| Formula | Space group | System | Method | Remark | Result |
|---|---|---|---|---|---|
| (001) anti-rutile dititanium nitride surface | - | 6.0 Å film | r²SCAN+rVV10 | - | E_vac − EF 3.20 eV |
| NbVP2 | Imm2 | - | DFT-PBE | - | volume per atom 14.7 A^3/atom |
| CoNi | Fd-3m | (001) surface, 3.5 Å film | rev-vdW-DF2 | - | E_vac − EF 5.02 eV |
| (112̄0) hexagonal AlCu surface | P6̄m2, No. 187 | 12.4 Å film | DFT-PBEsol | - | E_vac − EF 4.20 eV |
| (001) monoclinic NbW surface | P2₁/m, No. 11 | 15.9 Å film | DFT-PBE | - | mean nearest-neighbour (NN) spacing 2.719 Å; film thickness t from the outermost nuclear positions 14.29 Å; smallest interatomic separation 2.603 Å |
| gallium(III) nitride | - | Nᵢ× center, 36-atom cell | PBE+D3(BJ) | - | total spin moment per cell 1 μ_B; largest single-site spin moment (m_max) 0.210 μ_B |
| SnO2 | I-42d | (110) surface, 6.2 Å film | DFT-PBE | - | mean nearest-neighbour (NN) spacing 2.020 Å; film thickness t from the outermost nuclear positions 2.604 Å; smallest interatomic separation 1.977 Å |
| monoclinic BiSb₃Se₂S₄ | Pm, No. 6 | - | PBEsol0 | doubtful: it includes the strain energy of another functional's geometry | formation energy referenced to the Cm phases of BiSb₃Se₆ and BiSb₃S₆ -6.137 meV atom⁻¹ |